monoclinic Na3Li3Cl4I2 (P2/m, No. 10) was studied in DFT (PBEsol), where its shortest interatomic contact equals 2.609 angstrom.
SrLaPd4As4 (C2/m) was studied in DFT (PBEsol), where its shortest interatomic contact equals 2.511 angstrom.
Within r2SCAN meta-GGA, MoRuNi (C2/m) is found to have a shortest interatomic contact of 2.566 angstrom.
monoclinic Al4P3As (Cm, No. 8) was studied in DFT (PBEsol), where its shortest interatomic contact equals 2.362 angstrom.
Within r2SCAN meta-GGA, monoclinic In3Ga3Sb2As4 (Cm, No. 8) is found to have a shortest interatomic contact of 2.474 angstrom.
monoclinic intermetallic W2Mo3 (C2/m, No. 12) was studied in DFT (PBEsol), where its shortest interatomic contact equals 2.716 angstrom.
Within DFT (PBEsol), L21 Co2FeAl (1 1 0) (4.0 Å thick layer) (remark: doubtful) is found to have a shortest interatomic contact of 2.318 angstrom.
Within DFT (PBE), monoclinic LiSbSe2 (Cm, No. 8) is found to have a shortest interatomic contact of 2.541 angstrom.
Within r2SCAN meta-GGA, monoclinic intermetallic Ru4Cu3Al3 (C2/m, No. 12) is found to have a shortest interatomic contact of 2.450 angstrom.
Within DFT (PBE), monoclinic HfZrO4 (HZO) (P21, No. 4) is found to have a shortest interatomic contact of 2.043 angstrom.
Within DFT (PBEsol), Ta5Nb (P2/m) is found to have a shortest interatomic contact of 2.825 angstrom.
monoclinic Li4GeSiS6 (Cm, No. 8) was studied in DFT (PBE), where its shortest interatomic contact equals 2.094 angstrom.
Within DFT (PBEsol), monoclinic intermetallic Au2Cu3 (C2/m, No. 12) is found to have a shortest interatomic contact of 2.572 angstrom.
Within DFT (PBEsol), monoclinic Nb3CN2 (C2/m, No. 12) is found to have a shortest interatomic contact of 2.159 angstrom.
Within DFT (PBE), monoclinic Hf2S3O (P21, No. 4) is found to have a shortest interatomic contact of 2.102 angstrom.
Within DFT (PBE), monoclinic intermetallic Mg5Cd (C2/m, No. 12) is found to have a shortest interatomic contact of 3.112 angstrom.
monoclinic intermetallic Au5Ag (C2/m, No. 12) was studied in DFT (PBE), where its shortest interatomic contact equals 2.919 angstrom.
Within DFT (PBE), monoclinic gallium aluminum selenide GaAlSe3 (Cc, No. 9) is found to have a shortest interatomic contact of 2.342 angstrom.
monoclinic SiO2 (silica) (Cc, No. 9) was studied in DFT (PBE), where its shortest interatomic contact equals 1.617 angstrom.
HfSnO4 (P21/c) was studied in r2SCAN meta-GGA, where its shortest interatomic contact equals 2.055 angstrom.
monoclinic intermetallic NaLaGa8 (C2/m, No. 12) was studied in DFT (PBE), where its shortest interatomic contact equals 2.520 angstrom.
Within DFT (PBE), wolframite-type ScTaO4 (P2/c) is found to have a shortest interatomic contact of 1.911 angstrom.
monoclinic magnesium indium antimonide MgIn2Sb (Cm, No. 8) was studied in DFT (PBEsol), where its shortest interatomic contact equals 2.925 angstrom.
monoclinic lanthanum lutetium oxide La3LuO6 (Cm, No. 8) was studied in r2SCAN meta-GGA, where its shortest interatomic contact equals 2.158 angstrom.